diamond-cubic Ge [Fd-3m], Co on Ge's site, at the measured lattice, charge -1, spin 1, about C3v symmetry, nucleus: Ge with 4 Ge at 2.45 to 2.47 Å, 3.97 Å from the atom with the most spin, mean of 3 alike | PBEsol on HSE06 geometries (remark: a mean over unlike nuclei or directions; sensitive to the k-mesh; the isotropic part lacks core polarization) | isotropic ⁷³Ge hyperfine coupling a -4.54 MHz | axial ⁷³Ge hyperfine coupling b (A∥ = a + 2b) 0.22 MHz
rutile GeO2 [P42/mnm], Ga on Ge's site next to Si on Ge's site, charge 0, spin 1/2, about Cs symmetry, nucleus: Ge with 6 O at 1.88 to 1.93 Å, 4.29 Å from the atom with the most spin | PBEsol on HSE06 geometries (remark: the isotropic part lacks core polarization) | isotropic ⁷³Ge hyperfine coupling a 1.54 MHz | axial ⁷³Ge hyperfine coupling b (A∥ = a + 2b) 0.01 MHz